Simulation summary

CH2OH on the Mo/Si-terminated (110) surface of tetragonal MoSi2 by rev-vdW-DF2 => nearest-neighbour C_ads–Si_surf distance 1.97 Å, nearest-neighbour O_ads–Mo_surf distance 2.32 Å, d(C–H) in the adsorbate 1.10 Å, d(C–O) in the adsorbate 1.48 Å, d(O–H) in the adsorbate 0.98 Å
CCNH2 adsorbed on NiSi(111) exposing both Ni and Si atoms by rev-vdW-DF2 => nearest-neighbour C_ads–Si_surf distance 1.88 Å, nearest-neighbour C_ads–Ni_surf distance 2.14 Å, C–C bond length in the adsorbate 1.43 Å, d(C–N) in the adsorbate 1.33 Å, d(N–H) in the adsorbate 1.02 Å
CH3NCH adsorbed on the (131) surface of C54-phase TiSi2 with mixed Si/Ti termination (lattice parameters a < b < c) by rev-vdW-DF2 => nearest-neighbour C_ads–Si_surf distance 1.85 Å, nearest-neighbour C_ads–Ti_surf distance 2.31 Å, nearest-neighbour N_ads–Si_surf distance 1.85 Å, nearest-neighbour N_ads–Ti_surf distance 2.29 Å, d(C–H) in the adsorbate 1.10 Å, longest C-N bond length in the adsorbate 1.47 Å
CH3CHC surface species on a TaSi2(10-12) slab with silicon termination by rev-vdW-DF2 => nearest-neighbour C_ads–Si_surf distance 1.82 Å, nearest-neighbour C_ads–Ta_surf distance 2.21 Å, longest C–C bond in the adsorbed species 1.51 Å, d(C–H) in the adsorbate 1.10 Å
CH2CHCC on the Si-terminated PtSi(011) surface (axes b < a < c) by rev-vdW-DF2 (remark: the surface itself rearranges) => nearest-neighbour C_ads–Si_surf distance 1.84 Å, longest C–C bond in the adsorbed species 1.56 Å, d(C–H) in the adsorbate 1.10 Å
CH2NCH adsorbed on Ru/Si-terminated CsCl-type RuSi(110) by rev-vdW-DF2 => nearest-neighbour C_ads–Si_surf distance 1.90 Å, nearest-neighbour C_ads–Ru_surf distance 2.21 Å, nearest-neighbour N_ads–Ru_surf distance 2.10 Å, longest C-H bond length in the adsorbate 1.10 Å, longest C-N bond length in the adsorbate 1.41 Å
CHCCH adsorbed on Si-terminated CoSi2(111) by rev-vdW-DF2 => nearest-neighbour C_ads–Si_surf distance 1.85 Å, nearest-neighbour C_ads–Co_surf distance 2.11 Å, longest C-H bond length in the adsorbate 1.10 Å, longest C–C bond in the adsorbed species 1.36 Å
SiI2CH2CHCH2 on the Si-terminated IrSi(011) surface (axes b < a < c) by rev-vdW-DF2 (remark: some starts fell apart, so it may be short-lived) => nearest-neighbour C_ads–Si_surf distance 1.95 Å, nearest-neighbour Si_ads–Ir_surf distance 2.29 Å, nearest-neighbour I_ads–Si_surf distance 2.76 Å, longest C–C bond in the adsorbed species 1.57 Å, d(C–Si) in the adsorbate 1.90 Å, longest Si-I bond length in the adsorbate 2.68 Å
CHCHN surface species on a NiSi2(111) slab with silicon termination by rev-vdW-DF2 => nearest-neighbour C_ads–Si_surf distance 1.85 Å, nearest-neighbour N_ads–Si_surf distance 1.72 Å, nearest-neighbour N_ads–Ni_surf distance 2.04 Å, longest C-H bond length in the adsorbate 1.10 Å, C–C bond length in the adsorbate 1.37 Å, d(C–N) in the adsorbate 1.37 Å
CH2 on a Si(100)-(2×1) slab whose dimer atoms each carry one H, undissociated, 0.85 molecules/nm² by r2SCAN+rVV10 (remark: at best metastable, as a reacted form is lower in r2SCAN+rVV10; a bond of the surface opens) => shortest interfacial C-Si bond, adsorbate C to substrate Si 1.93 Å, maximum change in C–H bond length upon adsorption 0.016 Å